AgNbO3/CaxPb1−xSnO3 (x = 0.5), (001) orientation, at the in-plane lattice constant of SrTiO3; a dielectric-dependent hybrid + SOC; VBM of the first layer relative to the second layer: -0.0657 eV; calculated band gap Eg of the first layer: 2.18 eV; calculated band gap Eg of the second layer: 3.51 eV
β-Al0.75Ga1.25O3/β-Al0.25Ga1.75O3 on β-Al0.25Ga1.75O3(010); a dielectric-dependent hybrid + SOC (remark: this method failed a lab check: barrier for holes); VBM of the first layer relative to the second layer: -0.00352 eV
AlxGa1−xN (x = 0.1875)/GaN, (0001) orientation, at the in-plane lattice constant of Al0.5Ga0.5N; HSE06 + SOC (remark: this method failed a lab check: barrier for holes); VBM of the first layer relative to the second layer: -0.155 eV
β-Ga2O3/β-Al1.25In0.25Ga0.5O3, (−201) orientation, at the in-plane lattice constant of β-Ga2O3; a dielectric-dependent hybrid + SOC (remark: this method failed a lab check: barrier for holes); VBM of the first layer relative to the second layer: 0.130 eV
AlxGa1−xN (x = 0.375)/In0.0625Al0.0625Ga0.875N, (0001) orientation, at the in-plane lattice constant of GaN; HSE06 + SOC (remark: this method failed a lab check: barrier for holes); VBM of the first layer relative to the second layer: -0.280 eV
InAs/HgxCd1−xSe (x = 0.375), (110) orientation, at the in-plane lattice constant of InAs; HSE06 + SOC; VBM of the first layer relative to the second layer: 0.447 eV; calculated band gap Eg of the first layer: 0.300 eV; calculated band gap Eg of the second layer: 0.700 eV
β-AlxIn1−xGaO3 (x = 0.5)/β-(InxGa1−x)2O3 (x = 0.25), (010) orientation, at the in-plane lattice constant of β-Al0.25In0.5Ga1.25O3; a dielectric-dependent hybrid + SOC (remark: this method failed a lab check: barrier for holes); VBM of the first layer relative to the second layer: 0.125 eV
ZnO/CdxZn1−xO (x = 0.25), (0001) orientation, at the in-plane lattice constant of In0.25Ga0.75N; HSE06 + SOC (remark: this method failed a lab check: barrier for holes); VBM of the first layer relative to the second layer: -0.0932 eV